* zincblende CdS (F4̄3m, no. 216), point defect Sb_Cd, at the chemical-potential limit giving the lowest formation energy, Δμ(Sb) = 0 eV, Δμ(Cd) = -1.11 eV (elemental references): r2SCAN with HSE06 band edges (remark: not checked against measurements) formation energy with Fermi level at valence band top (charge +2) -0.78 eV, formation energy with Fermi level at valence band top (charge +1) -0.32 eV, formation energy with Fermi level in mid gap 0.74 eV
* Ga1 In1 O4 Zn1 (R3m, no. 160), point defect Si_In, at the chemical-potential limit giving the lowest formation energy, Δμ(Si) = -3.15 eV, Δμ(In) = -0.02 eV (elemental references): r2SCAN with HSE06 band edges (remark: not checked against measurements) formation energy with Fermi level at valence band top (charge +1) -0.86 eV, formation energy with Fermi level in mid gap 0.65 eV
* zinc-blende GeSi (F-43m), interstitial Li, in the growth that favours it most, with chemical potentials relative to the elements of -0.6 eV for Li: r2SCAN with HSE06 band edges (remark: a lower state may be missing; not checked against measurements) formation energy with Fermi level at valence band top (charge +1) 0.14 eV, formation energy with Fermi level in mid gap 0.68 eV
* 4H-SiC (P63mc), interstitial Ag, in the growth that favours it most, with chemical potentials relative to the elements of 0 eV for Ag: r2SCAN with HSE06 band edges + a hydrogenic model with r2SCAN's band mass (remark: a lower state may be missing; not checked against measurements) formation energy with Fermi level at valence band top (charge 0) 11.30 eV